crystal	space group	system	functional	remark	result
monoclinic Cu₂HfSe₃	P2₁/m, #11	2D form, 1 layer	r2SCAN+D3(BJ)-ATM	-	CBM depth below vacuum 4.33 eV
orthorhombic Ba₂AgGa₃	Fmmm, #69	-	r2SCAN+rVV10	-	D(E) averaged from about 0.4 eV below to about 0.4 eV above EF 0.644 states/eV per atom
NiAgCu3	R3m	(11-20) surface, 6.5 Å film	EAM (force field)	-	surface energy 1.44 J/m2
K2NiF4-type Ba₂SnO₄	-	Sc(Ba), 1 in 10	DFT-PBEsol	-	calculated largest eigenvalue gap in the neighborhood of the Fermi level 2.151 eV; calculated highest occupied to lowest unoccupied eigenvalue gap 0.000 eV
orthorhombic Tl₂S₂Te	Cmc2₁, #36	-	mTASK	-	average electron effective mass 0.26 m_0
trigonal Ba₃HfTiMnO₉	P3m1, #156	-	rMS-RPBEl	-	enthalpy of formation -2.80 eV per atom
tetragonal Hf₄NbC₄	I4/m, #87	neutral Neᵢ, 36-atom cell, from the pure elements	MACE-MPA-0 (machine-learned potential)	-	ΔEf 0.05 eV
tetragonal Ta₃Ru₄Al	P4/mmm, #123	-	PET-OMat-S (machine-learned potential)	-	atomic volume 15.4 Å³ per atom
Y4Sn3Si5	C2	-	PET-OMAD-S (machine-learned potential)	-	B0 69 GPa
tetragonal Co₃Ga	I4/mmm, #139	-	r2SCAN+rVV10	-	D(E) averaged from about 0.2 eV below to about 0.2 eV above EF 0.600 states/eV per atom; mean Fermi velocity ⟨vF⟩ 3.930 10⁵ m/s; spin polarization around the Fermi energy -44.07 %; maximum local spin moment 1.771 Bohr magnetons
L10 NiPt	-	Zn(Ni), 1 in 16	SOGGA	doubtful: it includes the strain energy of another functional's geometry	substitution energy E_sub -0.81 eV
tetragonal SrAc₂S₂H₄(100)	I4/mmm, #139	4.2 Å film	DFT-PBEsol	-	CBM depth below vacuum 1.92 eV
monoclinic MnNi₃Ga(001)	C2/c, #15	8.2 Å film	DFT-HSE06	-	calculated band gap 0.00 eV
tetragonal CdGeN₂(110)	I4̄2d, #122	5.2 Å film	DFT-r2SCAN	-	VBM depth below vacuum 5.67 eV
ScVO4	Cmcm	-	WC	doubtful: it includes the strain energy of another functional's geometry	enthalpy of formation -2.90 eV per atom
monoclinic YNiZn₃(010)	P2₁/m, #11	6.0 Å film	DFT-HSE06	doubtful: it includes the strain energy of another functional's geometry	surface energy 1.22 J/m2
fluorite-type PtAl2	Fm-3m	Zn substituting for Pt, 6.25% Zn	SOGGA11	-	D(E) averaged from about 0.4 eV below to about 0.4 eV above EF 0.374 states/eV per atom
tetragonal SrSeO₄(001)	I4₁/a, #88	9.1 Å film	DFT-PBEsol	-	VBM depth below vacuum 7.23 eV
tetragonal WPdNi₂Ge₂	P4mm, #99	neutral Bᵢ, 24-atom cell, from the pure elements	OFR2	doubtful: it includes the strain energy of another functional's geometry	ΔEf 0.85 eV
WCo5Al4	P4/mmm	(110) surface, 5.9 Å film	DFT-r2SCAN	-	mean NN distance 2.426 Å; slab thickness d between the centres of the outermost atoms 4.216 Å; minimum interatomic distance 2.388 Å
tetragonal Ba₂Fe₂OSe₂F₂(100)	I4/mmm, #139	4.1 Å film	HISS	doubtful: this k-mesh is coarse for a metal	CBM depth below vacuum 2.75 eV
hexagonal Ti₂VC	P6₃/mmc, #194	neutral v(C), 32-atom cell	DFT-r2SCAN	-	mean radial shift ⟨Δr⟩ of the defect's first neighbours (negative if inward) 0.059 Å
YIn3Te4	R-3m	-	TM	-	D(E) averaged from about 0.4 eV below to about 0.4 eV above EF 0.307 states/eV per atom
cubic Fe₂Pt	Fd3̄m, #227	Ir(Pt), 1 in 8	DFT-r2SCAN	-	a 6.772 Å; mean dopant–neighbour distance over the 16 closest atoms 2.833 Å; change in cell volume per atom -0.260 %
anti-CdI2-type Ti₂O	P3̄m1, #164	B(O), 1 in 9	vdW-DF3-opt1	-	D(E) averaged from about 0.4 eV below to about 0.4 eV above EF 0.566 states/eV per atom
Zr₃AlC₂ MAX phase	-	Ti(Zr) (3-fold site), 1 in 24	optB88-vdW	-	D(E) averaged from about 0.4 eV below to about 0.4 eV above EF 0.311 states/eV per atom
tetragonal Hf₄NiSi	I422, #97	Au(Ni), 1 in 4	DFT-r2SCAN	doubtful: the average over energy may be far from the value at the Fermi level itself, and can even change the other way	D(E) averaged from about 0.4 eV below to about 0.4 eV above EF 0.990 states/eV per atom
tetragonal Ta₂VO₆(100)	P4₂/mnm, #136	9.5 Å film	sX-LDA	not the ground state	CBM depth below vacuum 5.45 eV
Mg8YAg4	C2/m	Cd substituting for Mg (12-fold site), 1 in 16	SevenNet-0 (machine-learned potential)	-	substitution energy E_sub -0.11 eV
orthorhombic TiWB₂(110)	Amm2, #38	5.5 Å film	PET-MAD-S 1.6 (machine-learned potential)	-	surface energy 3.43 J/m2
V6RhCu	Pm-3	neutral O interstitial, 32-atom cell	DFT-r2SCAN	-	largest displacement magnitude among host-lattice atoms 0.153 Å
tetragonal Sr₃Ga₂O₆(101)	I4/mmm, #139	7.6 Å film	vdW-DF2	-	calculated band gap 1.47 eV